Calculated properties

We ran rev-vdW-DF2 on substitutional Pt replacing one Si atom at a depth of 5.4 Å beneath the Si-terminated C49-TiSi$_2$(021) surface (axis setting a < c < b) (remark: this method missed its lab check on pure metals; the real surface would probably be partly covered by its own adatoms) and found that its reaction energy ΔE for host + Pt(s) → Pt-substituted host + Si(s) is 0.40 eV. When one Hf solute atom at a substitutional site 1.7 Å under the FM Ni(100) surface is calculated with BEEF-vdW on rescaled rev-vdW-DF2 geometries (remark: the same calculation in rev-vdW-DF2 missed its lab check on pure metals), the reaction energy for substituting Hf for Ni, consuming solid Hf and forming ferromagnetic solid Ni is -1.37 eV and the segregation energy E$_{seg}$ with respect to the same type of site at a depth of 5.2 Å (negative if this site is favoured) is -0.16 eV. When substitutional Co at a site 2.3 Å below the Ru(10$\bar{1}$1) surface is calculated with BEEF-vdW on rescaled rev-vdW-DF2 geometries (remark: the same calculation in rev-vdW-DF2 missed its lab check on pure metals; its moment differs between functionals, so its structure may too; a lower magnetic state may have been missed), the substitution energy E$_{sub}$ (Co from FM bulk Co, Ru to bulk Ru) is 0.47 eV. We ran r²SCAN+rVV10 on rescaled rev-vdW-DF2 geometries on substitutional Pd on one Si site 4.5 Å below the Si-terminated IrSi(011) surface (lattice constants ordered b < a < c) (remark: the same calculation in rev-vdW-DF2 missed its lab check on pure metals; a whole plane shifted sideways, so it may depend on the slab's size) and found that its reaction energy ΔE for host + Pd(s) → Pd-substituted host + Si(s) is 3.32 eV. We ran r²SCAN+rVV10 on rescaled rev-vdW-DF2 geometries on a single Sb-for-Al substitution in the surface plane of RuAl(110) with mixed Al/Ru termination (remark: the same calculation in rev-vdW-DF2 missed its lab check on pure metals; the slab may have a lower magnetic state) and found that its energy change on replacing one aluminum atom with antimony drawn from gaseous SbH$_3$ less 3/2 H$_2$, the removed atom going to solid aluminum is -1.74 eV and its segregation energy E$_{seg}$ with respect to the same type of site at a depth of 4.2 Å (negative if this site is favoured) is -1.39 eV. We ran rev-vdW-DF2 on substitutional Pd at the Si site 2.6 Å below the Si-terminated (011) surface of MnP-type RhSi (lattice constants ordered b < a < c) (remark: this method missed its lab check on pure metals) and found that its reaction energy ΔE for host + Pd(s) → Pd-substituted host + Si(s) is 2.94 eV and its segregation energy E$_{seg}$ with respect to the same type of site at a depth of 4.2 Å (negative if this site is favoured) is -0.07 eV. We ran r2SCAN on Bi-for-Ru substitution in amorphous Ru$_{37}$Ta$_{37}$N$_{26}$ (mean across local environments, one per site) (remark: not checked against measurements; a learned potential made the glass; only 2 sites gave a value) and found that its site-substitution energy against elemental bulk Bi and Ru is 1.93 eV. We ran rev-vdW-DF2 on the NiSi(010) slab with one Pt atom substituted at the Ni site 1.6 Å below its Ni/Si-terminated surface (lattice constants ordered b < a < c) (remark: this method missed its lab check on pure metals) and found that its reaction energy for substituting Pt for Ni, consuming solid Pt and forming ferromagnetic solid Ni is -0.20 eV and its segregation energy E$_{seg}$ with respect to the same type of site at a depth of 5.0 Å (negative if this site is favoured) is -0.04 eV. When Hf-for-Cu substitution in amorphous Cu$_{50}$Zr$_{50}$ (mean across local environments, one per site) is calculated with PBEsol on r²SCAN geometries (remark: not checked against measurements; a learned potential made the glass), the site-substitution energy against elemental bulk Hf and Cu is 1.19 eV. We ran BEEF-vdW on rescaled rev-vdW-DF2 geometries on Ga_Ni in NiAl(100) (Al-terminated, site depth 4.3 Å) (remark: the same calculation in rev-vdW-DF2 missed its lab check on pure metals; the clean slab may be magnetic; run without spin, though it may be magnetic) and found that its reaction energy for substituting Ga for Ni, consuming GaH$_3$(g) and releasing 3/2 H$_2$(g) and ferromagnetic Ni(s) is 0.63 eV. We ran r²SCAN+rVV10 on rescaled rev-vdW-DF2 geometries on substitutional Ag at the Ti site 5.1 Å below the Si/Ti-terminated TiSi(210) surface (axes labelled so that b < c < a) (remark: the same calculation in rev-vdW-DF2 missed its lab check on pure metals) and found that its reaction energy ΔE for host + Ag(s) → Ag-substituted host + Ti(s) is 3.55 eV. We ran r²SCAN+rVV10 on rescaled rev-vdW-DF2 geometries on the Ti$_5$Si$_3$(0001) slab with one H atom substituted at the Si site 5.1 Å below its Si/Ti-terminated surface (H off-centre in the vacancy, vacancy formation energy included) (remark: the same calculation in rev-vdW-DF2 missed its lab check on pure metals; the slab may have a lower magnetic state) and found that its E$_{subst}$(H_Si) relative to ½ H$_2$(g) and Si(s) is 3.12 eV. When Y on Zr's site in amorphous Ni50Zr50 (mean over sites) is calculated with r2SCAN (remark: not checked against measurements; a learned potential made the glass; only 2 sites gave a value), the site-substitution energy against elemental bulk Y and Zr is 0.47 eV. We ran r²SCAN+rVV10 on rescaled rev-vdW-DF2 geometries on one Ta_N substitutional defect in the outermost atomic plane of the ε-TaN(10$\bar{1}$1) surface with N termination (structural relaxation displaces tantalum from the site) (remark: the same calculation in rev-vdW-DF2 missed its lab check on pure metals) and found that its substitutional energy of Ta in place of N (Ta from bulk Ta, N to NH$_3$ gas − 3/2 H$_2$) is 4.10 eV. We ran BEEF-vdW on rescaled rev-vdW-DF2 geometries on a substitutional iridium impurity on a host site 0.7 Å below the stepped (321) face of molybdenum (remark: the same calculation in rev-vdW-DF2 missed its lab check on pure metals) and found that its reaction energy ΔE for host + Ir(s) → Ir-substituted host + Mo(s) is -0.46 eV and its segregation energy E$_{seg}$ with respect to the same type of site at a depth of 4.0 Å (negative if this site is favoured) is -0.71 eV.